Simulation summary

With GGA-PBEsol, we obtain for Se substituting for O (site 4 of 4) in UCu2P2O10 [C2/m] (1 in 20) a net spin moment of the cell of 0.000 μB and a largest spin moment on one atom of 0.592 μB.
Calculations on a tellurium-for-iodine substitution (Te$_{I}$) in BrClFrI [R3m, no. 160] (1 in 8) with PBE0 yield a net spin moment of the cell of 1 μB and a largest spin moment on one atom of 0.567 μB.
With GGA-PBEsol, we obtain for the neutral phosphorus vacancy (V$_{P}$) in alpha-GeO$_{8}$P$_{2}$Sr (48-atom cell) a net spin moment of the cell of 1 μB and a largest spin moment on one atom of 0.309 μB.
Calculations on a neutral copper interstitial defect (Cu$_{i}$) in tin(II) chloride (SnCl$_{2}$) [C2/m, no. 12] (27-atom cell) with BEEF-vdW yield a net spin moment of the cell of 1.001 μB and a largest spin moment on one atom of 0.216 μB.
Calculations on a tin-for-vanadium substitution (Sn$_{V}$) in magnesium orthovanadate (Mg$_{3}$V$_{2}$O$_{8}$) [R-3m, no. 166] (1 in 4) with TASK yield a net spin moment of the cell of 1 μB and a largest spin moment on one atom of 0.275 μB.
Calculations on an antimony-for-tellurium substitution (Sb$_{Te}$) in CsRbTe [P4/nmm, no. 129] (1 in 8) with r²SCAN+D4 yield a net spin moment of the cell of 1 μB and a largest spin moment on one atom of 0.682 μB.
With r²SCAN, we obtain for a neutral Pb-on-Te antisite (next to 6 Pb) in MgPb3Se2Te2 [R3m] (32-atom cell) (remark: doubtful: the moment doesn't fit the electron count, so bands are partly filled on this k-mesh) a net spin moment of the cell of 1.854 μB and a largest spin moment on one atom of 0.538 μB.
With r²SCAN+rVV10, we obtain for Mo substituting for Si in cubic CaSiO3 perovskite [Pm-3m] (1 in 8) a net spin moment of the cell of 2 μB.
Calculations on a neutral S vacancy (site 2 of 2) in La2S3 [C2/m] (30-atom cell) with HSE06 (remark: doubtful) yield a net spin moment of the cell of 1.993 μB.
Calculations on a ruthenium-for-hafnium substitution (Ru$_{Hf}$) in hafnium germanate (HfGeO$_{4}$) [I4$_{1}$/a, no. 88] (1 in 4) with r²SCAN+rVV10 yield a net spin moment of the cell of 2 μB and a largest spin moment on one atom of 1.341 μB.
Calculations on a gadolinium-for-yttrium substitution (Gd$_{Y}$) in scheelite-type yttrium orthovanadate (1 in 4) with GAM yield a net spin moment of the cell of 7 μB and a largest spin moment on one atom of 6.764 μB.
With GGA-PBEsol, we obtain for the neutral fluorine vacancy (V$_{F}$) in CaF$_{6}$GaLi [P312, no. 149] (27-atom cell) a net spin moment of the cell of 1 μB and a largest spin moment on one atom of 0.165 μB.
Calculations on Sb substituting for S in Ag2Cu2TiS4 [I-42m] (1 in 16) with r²SCAN (remark: doubtful) yield a net spin moment of the cell of 0.333 μB and a largest spin moment on one atom of 0.056 μB.
Calculations on a tin-for-arsenic substitution (Sn$_{As}$) (next to 1 Al and 3 Ga) in Al$_{3}$As$_{2}$Ga$_{3}$P$_{4}$ [Pm, no. 6] (1 in 4) with HSE06 (remark: doubtful) yield a net spin moment of the cell of 0.000 μB and a largest spin moment on one atom of 0.000 μB.
With r²SCAN, we obtain for a tantalum-for-nickel substitution (Ta$_{Ni}$) in awaruite (FeNi$_{3}$) (1 in 24) (remark: doubtful) a net spin moment of the cell of 39.79 μB.
Calculations on a strontium-for-lanthanum substitution (Sr$_{La}$) in Al$_{3}$LaO$_{6}$ [C2/c, no. 15] (1 in 4) with vdW-DF-cx yield a net spin moment of the cell of 1 μB and a largest spin moment on one atom of 0.394 μB.
Calculations on a cadmium-for-sodium substitution (Cd$_{Na}$) (site 2 of 2) in I$_{6}$InNa$_{2}$Y [R3, no. 146] (1 in 6) with r²SCAN+rVV10 yield a net spin moment of the cell of 1 μB and a largest spin moment on one atom of 0.492 μB.
With r²SCAN, we obtain for Cl substituting for O (site 5 of 6) in K2Cu3Se4O12 [P-1] (1 in 24) a net spin moment of the cell of 5 μB and a largest spin moment on one atom of 0.700 μB.
Calculations on the neutral iron vacancy (V$_{Fe}$) (site 2 of 2) in FeKSSe [P2, no. 3] (48-atom cell) with r²SCAN yield a net spin moment of the cell of 4 μB and a largest spin moment on one atom of 3.381 μB.
With LDA, we obtain for Sb substituting for Si in MgCu2SiSe4 [Pmn21] (1 in 4) (remark: doubtful) a net spin moment of the cell of 0.005 μB and a largest spin moment on one atom of 0.001 μB.
Calculations on a cadmium-for-germanium substitution (Cd$_{Ge}$) in germanium(IV) sulfide (GeS$_{2}$) [I-42d, no. 122] (1 in 10) with r²SCAN yield a net spin moment of the cell of 1.999 μB and a largest spin moment on one atom of 0.223 μB.
Calculations on the neutral tin vacancy (V$_{Sn}$) (next to 3 Ge and 1 Sn) in GeSi$_{8}$Sn$_{3}$ [P3m1, no. 156] (48-atom cell) with mBEEF (remark: doubtful: the moment doesn't fit the electron count, so bands are partly filled on this k-mesh) yield a net spin moment of the cell of 0.736 μB and a largest spin moment on one atom of 0.075 μB.
With MS2, we obtain for a neutral O vacancy in Sr2OsO6 [P-3] (27-atom cell) a net spin moment of the cell of 2 μB and a largest spin moment on one atom of 0.549 μB.
With r²SCAN, we obtain for a chromium-for-magnesium substitution (Cr$_{Mg}$) in magnesium cyanamide (MgCN$_{2}$) [R-3m, no. 166] (1 in 16) a net spin moment of the cell of 4.001 μB and a largest spin moment on one atom of 3.654 μB.
Calculations on a cadmium-for-scandium substitution (Cd$_{Sc}$) in sodium hexafluoroscandate (Na$_{3}$ScF$_{6}$) [P2$_{1}$/c, no. 14] (1 in 4) with r²SCAN+D3(BJ)-ATM yield a net spin moment of the cell of 1 μB and a largest spin moment on one atom of 0.202 μB.
With r²SCAN, we obtain for a neutral P vacancy (site 2 of 2) in Sr4P2ClBr [P2/m] (32-atom cell) (remark: doubtful) a net spin moment of the cell of 0.088 μB and a largest spin moment on one atom of 0.002 μB.
With LDA, we obtain for the In_Mn defect (next to 4 Br and 2 S) in MnBiS2Br [No. 12] (1 in 6) (remark: not the ground state) a net spin moment of the cell of 24 μB and a largest spin moment on one atom of 4.239 μB.
With vdW-DF-cx, we obtain for a neutral P vacancy in B3N2P [C222] (72-atom cell) a net spin moment of the cell of 0.999 μB and a largest spin moment on one atom of 0.140 μB.
With GGA-PBEsol, we obtain for an indium-for-zinc substitution (In$_{Zn}$) in a sheet of SSeSnZn (1 in 9) (remark: doubtful) a net spin moment of the cell of 0.496 μB and a largest spin moment on one atom of 0.042 μB.
With SCAN, we obtain for neutral antisite tellurium on the lead sublattice (Te$_{Pb}$) (site 7 of 7) in Pb$_{7}$S$_{5}$SeTe [Imm2, no. 44] (28-atom cell) a net spin moment of the cell of 0.000 μB and a largest spin moment on one atom of 0.000 μB.
Calculations on a phosphorus-for-selenium substitution (P$_{Se}$) (next to 4 Cd) in BeCd$_{4}$Se$_{5}$ [I-4, no. 82] (1 in 15) with r²SCAN (remark: doubtful: the moment doesn't fit the electron count, so bands are partly filled on this k-mesh) yield a net spin moment of the cell of 0.778 μB and a largest spin moment on one atom of 0.187 μB.
With GGA-PBEsol, we obtain for a chlorine-for-oxygen substitution (Cl$_{O}$) (5-fold site) in CrLiO$_{4}$Rb [P31c, no. 159] (1 in 24) a net spin moment of the cell of 1 μB and a largest spin moment on one atom of 0.679 μB.